Simulation summary

silicon dioxide (SiO₂) [Pna2₁], (010) surface, 7.1 Å thick film; DFT-PBE; mean distance to the nearest neighbour: 1.590 Å; distance between the film's outermost nuclei: 6.187 Å; shortest distance between two atoms: 1.527 Å
FeO₄Sr₂, (001)-oriented film, about 12 Å thick, orientation given in the ordered crystal's axes, with lead in place of the outermost strontium; DFT-PBE; mean distance to the nearest neighbour: 2.093 Å; height between the outermost atoms: 9.938 Å; distance from a replaced site to the nearest atom of the rest of the film: 2.619 Å
TiCoCuAl [P4mm], (110) surface, 7.9 Å film; DFT-PBEsol; mean distance to the nearest neighbour: 2.432 Å; distance between the film's outermost nuclei: 6.300 Å; shortest distance between two atoms: 2.321 Å
titanium monosilicide (TiSi), (001)-oriented film, approx. thickness 10 Å, Al instead of the outermost Si; DFT-PBE; mean distance to the nearest neighbour: 2.503 Å; height between the outermost atoms: 9.705 Å; distance from a replaced site to the nearest atom of the rest of the film: 2.517 Å
AuGaZn, (101̄0)-oriented film, about 12 Å thick, orientation given in the ordered crystal's axes, with copper in place of the outermost gold; DFT-PBEsol; mean distance to the nearest neighbour: 2.555 Å; height between the outermost atoms: 10.52 Å; distance from a replaced site to the nearest atom of the rest of the film: 2.437 Å
PtNiGeSi [P21], (100) surface, 14.6 Å film; DFT-PBE; mean distance to the nearest neighbour: 2.413 Å; distance between the film's outermost nuclei: 13.18 Å; shortest distance between two atoms: 2.357 Å
Mo₂SeTe₃ [Pm], two-dimensional crystal, 1-layer; PBE+D3(BJ); mean distance to the nearest neighbour: 2.659 Å; height between the outermost atoms: 10.45 Å; lattice constant a: 3.398 Å; lattice constant b: 6.222 Å
S₁₀Sn₄V [C2/m]; PBE+D3(BJ) (remark: doubtful: the cell's symmetry or starting geometry may have kept it from a lower structure); mean distance to the nearest neighbour: 2.511 Å
φ-AgIn₂ [I4/mcm], (101) surface, 4.4 Å thick film; DFT-PBE; mean distance to the nearest neighbour: 2.911 Å; distance between the film's outermost nuclei: 3.261 Å; shortest distance between two atoms: 2.906 Å
Ni₄Pd [C2/m], (100) surface, 3.6 Å thick film; DFT-PBEsol; mean distance to the nearest neighbour: 2.398 Å; distance between the film's outermost nuclei: 2.557 Å; shortest distance between two atoms: 2.367 Å
Ag₂BaS₄Sn [I222], (001) surface, 4.2 Å thick film; DFT-PBE; mean distance to the nearest neighbour: 2.522 Å; distance between the film's outermost nuclei: 2.904 Å; shortest distance between two atoms: 2.411 Å
alpha-Zr [P63/mmc], (10-11) surface, 14.8 Å film; DFT-PBE; mean distance to the nearest neighbour: 3.104 Å; distance between the film's outermost nuclei: 12.46 Å; shortest distance between two atoms: 3.074 Å
Al₃AsP₂ [P3m1], (112̄0) surface, 5.9 Å thick film; DFT-PBEsol; mean distance to the nearest neighbour: 2.363 Å; distance between the film's outermost nuclei: 4.518 Å; shortest distance between two atoms: 2.325 Å
Ge₃Se₄Sn, two-dimensional crystal; DFT-PBEsol; mean distance to the nearest neighbour: 2.549 Å; height between the outermost atoms: 2.702 Å; lattice constant a: 8.031 Å; lattice constant b: 8.366 Å; mean distance from Ge to its 5 nearest neighbours: 2.828 Å; mean distance from Sn to its 5 nearest neighbours: 2.866 Å
Al₂As₂GaP [Imm2], (100) surface, 4.0 Å thick film; DFT-PBEsol; mean distance to the nearest neighbour: 2.350 Å; distance between the film's outermost nuclei: 3.378 Å; shortest distance between two atoms: 2.280 Å
TaVO5 [Pmn21], (100) surface, 5.6 Å film; DFT-PBE; mean distance to the nearest neighbour: 1.765 Å; distance between the film's outermost nuclei: 4.947 Å; shortest distance between two atoms: 1.603 Å
Sc₂Se₂Te [R3m], two-dimensional crystal, 3 ML; rev-vdW-DF2; mean distance to the nearest neighbour: 2.739 Å; height between the outermost atoms: 25.69 Å; mean spacing of the layers: 9.614 Å
GeNiSiTi [Pmn2₁], (100) surface, 7.7 Å thick film; DFT-r2SCAN; mean distance to the nearest neighbour: 2.406 Å; distance between the film's outermost nuclei: 6.158 Å; shortest distance between two atoms: 2.276 Å
rock-salt ZnO [Fm-3m], (110) surface, 15.1 Å film; DFT-r2SCAN; mean distance to the nearest neighbour: 2.081 Å; distance between the film's outermost nuclei: 13.49 Å; shortest distance between two atoms: 2.027 Å
rhombohedral BiAlO3 [R3c], (11-20) surface, 5.4 Å film; DFT-PBE; mean distance to the nearest neighbour: 1.893 Å; distance between the film's outermost nuclei: 4.463 Å; shortest distance between two atoms: 1.746 Å
titania (TiO₂) [Pnma], (001) surface, 18.0 Å thick film; DFT-r2SCAN; mean distance to the nearest neighbour: 1.838 Å; distance between the film's outermost nuclei: 16.84 Å; shortest distance between two atoms: 1.778 Å
LiAgTe [F-43m], (110) surface, 9.2 Å film; DFT-PBEsol; mean distance to the nearest neighbour: 2.753 Å; distance between the film's outermost nuclei: 7.345 Å; shortest distance between two atoms: 2.723 Å
Ga2AlAsSb2 [Imm2], (010) surface, 8.5 Å film; DFT-PBEsol; mean distance to the nearest neighbour: 2.550 Å; distance between the film's outermost nuclei: 6.999 Å; shortest distance between two atoms: 2.444 Å
Al₂Ga₂PtZn [R3m], (010) surface, 6.3 Å thick film; DFT-PBEsol; mean distance to the nearest neighbour: 2.534 Å; distance between the film's outermost nuclei: 4.455 Å; shortest distance between two atoms: 2.477 Å
zinc-blende indium bismuthide, (110) surface, 4.8 Å thick film; DFT-PBEsol; mean distance to the nearest neighbour: 2.878 Å; distance between the film's outermost nuclei: 3.071 Å; shortest distance between two atoms: 2.878 Å
GaNaSe₂ [I4/mcm], (101) surface, 9.9 Å thick film; DFT-PBE; mean distance to the nearest neighbour: 2.542 Å; distance between the film's outermost nuclei: 8.889 Å; shortest distance between two atoms: 2.281 Å
Co₂CuNi₂ [Immm], (001) surface, 6.2 Å thick film; DFT-PBEsol; mean distance to the nearest neighbour: 2.374 Å; distance between the film's outermost nuclei: 4.789 Å; shortest distance between two atoms: 2.369 Å
BiInIr [F4̄3m], (110) surface, 6.8 Å thick film; DFT (LDA); mean distance to the nearest neighbour: 2.719 Å; distance between the film's outermost nuclei: 4.758 Å; shortest distance between two atoms: 2.646 Å
9R-zinc sulphide [R3m], (112̄0) surface, 7.6 Å thick film; DFT-PBEsol; mean distance to the nearest neighbour: 2.261 Å; distance between the film's outermost nuclei: 6.035 Å; shortest distance between two atoms: 2.236 Å
Al₂As₂In₃P₃ [Cm], (010) surface, 8.2 Å thick film; DFT-PBEsol; mean distance to the nearest neighbour: 2.425 Å; distance between the film's outermost nuclei: 6.920 Å; shortest distance between two atoms: 2.332 Å
Cr3B4 [Immm], (100) surface, 7.2 Å film; DFT-PBEsol (remark: doubtful); mean distance to the nearest neighbour: 1.895 Å; distance between the film's outermost nuclei: 5.974 Å; shortest distance between two atoms: 1.708 Å
CdClHgP [R3m], two-dimensional crystal, 2 ML; PBE+D3(BJ); mean distance to the nearest neighbour: 2.549 Å; height between the outermost atoms: 10.82 Å; mean spacing of the layers: 7.053 Å